Simulation summary

crystal & system & theory & remark & result \\
\hline
substrate-free HfO2 film 2 cation layers thick, cut parallel to the (211) plane of the antipolar Pbca crystal & indexed with a = 10.0 Å, b = 5.2 Å, c = 5.0 Å, no adsorbates & PBEsol on r²SCAN+rVV10 geometries & not checked against measurements & E_surf (mean of both faces) 1.30 J/m²; energy with respect to the bulk monoclinic (P21/c) phase 946.7 meV per cation; parent-crystal ΔE vs. bulk monoclinic (P21/c) 42.3 meV per cation; magnitude of the vacuum-level offset between the two faces 0.00 eV \\
a free-standing (101) film of 5 cation layers cut from tetragonal (P42/nmc) Hf0.5Zr0.5O2 & indexed on a 3.6 × 3.6 × 5.2 Å cell, Hf and Zr in alternate planes, 2×1 cell, bare & r²SCAN+rVV10 & not checked against measurements & E_surf (mean of both faces) 1.51 J/m²; energy with respect to the bulk monoclinic (P21/c) phase 518.8 meV per cation; parent-crystal ΔE vs. bulk monoclinic (P21/c) 94.9 meV per cation; magnitude of the vacuum-level offset between the two faces 0.02 eV \\
a free-standing (-111) film of 5 cation layers cut from monoclinic (P21/c) ZrO2 & with 4 HF taken up on each face per 44 Å² cell & r²SCAN on r²SCAN+rVV10 geometries & not checked against measurements & E_surf (mean of both faces, relative to the crystal and free HF at 0 K) -1.11 J/m²; total energy referenced to the bulk monoclinic (P21/c) crystal and isolated HF molecules at T = 0 K -307.7 meV per cation; [E(slab + n HF) − E(bare slab) − n E(HF)]/n -1.559 eV \\